DFT results

Calculations on a Si atom (bonded to 3 O at 1.64 to 1.65 Å and 1 Si at 2.36 Å; 1.3 Å from the defect's centre; 1.0 Å into the amorphous SiO2 from the interface) at a regular Si-Si bond with added F (charge -1; 0.3 Å into the amorphous SiO2 from the interface) in a stack of SiO2 on (001) silicon with r²SCAN ΔSCF on HSE06 geometries (remark: atoms' shifts narrowly missed their lab check; one small model of the interface; the passivant doesn't stay bonded at the defect; the frozen core made Si's shifts 12% too large in test molecules; includes this model's interface dipole) yield a Si 2p core-level shift relative to the mean binding energy inside defect-free Si of 2.41 eV.

With r²SCAN ΔSCF on HSE06 geometries, we obtain for a Si atom (bonded to 3 O at 1.63 to 1.65 Å and 1 Si at 2.39 Å; 1.4 Å from the defect's centre; 4.1 Å into the amorphous SiO2 from the interface) at an O vacancy (charge 0; 3.0 Å into the amorphous SiO2 from the interface) in a stack of o-Hf0.5Zr0.5O2(100)/a-SiO2 heterostructure (remark: atoms' shifts narrowly missed their lab check; one small model of the interface; the alloy is an ordered stand-in; the frozen core made Si's shifts 12% too large in test molecules) a Si 2p BE shift (reference: mean peak position inside the amorphous SiO2, defect absent) of -0.80 eV.

With HSE06 ΔSCF, we obtain for a Si atom (bonded to 4 O at 1.61 to 1.66 Å; 3.1 Å from the defect's centre; 2.0 Å into the amorphous SiO2 from the interface) at a Si dangling bond (backed by three C) (charge -1; 0.2 Å into the 4H-SiC from the interface) in a stack of heterostructure of SiO2 on 4H-SiC with (1-100) substrate orientation (remark: atoms' shifts narrowly missed their lab check; one small model of the interface; the frozen core made Si's shifts 12% too large in test molecules; includes this model's interface dipole) a shift in the silicon 2p core-electron binding energy from its mean inside the pristine 4H-SiC of 1.18 eV.

Calculations on a Si atom (bonded to 3 O at 1.63 to 1.66 Å and 1 Si at 2.56 Å; 1.4 Å from the defect's centre; 3.2 Å into the amorphous SiO2 from the interface) at an O vacancy (charge 0; 2.2 Å into the amorphous SiO2 from the interface) in a stack of SiO2 on Si0.75Ge0.25(001) strained to Si with HSE06 ΔSCF (remark: atoms' shifts narrowly missed their lab check; one small model of the interface; the alloy is an ordered stand-in; the frozen core made Si's shifts 12% too large in test molecules) yield a Si 2p chemical shift relative to the same atom in the absence of the defect of -0.74 eV.

With HSE06 ΔSCF, we obtain for a Si atom (bonded to 1 H at 1.46 Å and 3 O at 1.63 to 1.65 Å; bonded to the added H; 2.0 Å into the amorphous SiO2 from the interface) at interstitial H (charge -1; 2.0 Å into the amorphous SiO2 from the interface) in a stack of SiO2 on strained Si0.5Ge0.5(001) lattice-matched in plane to Si (remark: atoms' shifts narrowly missed their lab check; one small model of the interface; the alloy is an ordered stand-in; the frozen core made Si's shifts 12% too large in test molecules; includes this model's interface dipole) a Si 2p XPS peak shift towards higher binding energy from the mean peak position inside defect-free Si0.5Ge0.5 of 2.66 eV.

With HSE06 ΔSCF, we obtain for a Si atom (bonded to 1 O at 1.67 Å, 2 Si at 2.36 to 2.37 Å and 1 Hf at 2.79 Å; 1.3 Å from the defect's centre; 0.4 Å into the Si from the interface) at an O vacancy (charge 0; 0.4 Å into the amorphous HfSiO4 from the interface) in a stack of HfSiO4 on Si(001) (remark: atoms' shifts narrowly missed their lab check; one small model of the interface; the frozen core made Si's shifts 12% too large in test molecules) a Si 2p core-level shift relative to the mean binding energy inside defect-free Si of 0.28 eV.

Calculations on B on C's site next to B on C's site in 4H-SiC (space group P63mc) (4H polytype, charge 0, on the C site with 4 Si at 1.89 Å, atom: Si with 2 C at 1.84 to 1.85 Å and 2 B at 1.97 to 1.98 Å, 2.0 Å from the defect) with r²SCAN ΔSCF (remark: such values missed their lab check; the frozen core may make Si's shifts 10 to 20% too large) yield a Si 2p binding energy shift with respect to the corresponding site in the pristine bulk of -0.75 eV, a Si 2p BE shift referenced to the mean over Si sites in the pristine host of -0.73 eV, an initial-state contribution to the Si 2p core-level shift relative to the same site in the perfect crystal of -0.33 eV and a screening contribution to the Si 2p binding-energy shift with respect to the corresponding site in the pristine crystal of -0.42 eV.

With HSE06 ΔSCF on r²SCAN geometries, we obtain for the vacancy-vacancy pair (Va_O–Va_O) in hafnium silicate (HfSiO4) (space group I41/amd, No. 141) (charge -2, atom: Si with 3 O at 1.71 to 1.73 Å, 1.3 Å from the defect) (remark: such values missed their lab check; the frozen core may make Si's shifts 10 to 20% too large) a change in silicon 2p binding energy from its perfect-crystal value of -2.16 eV.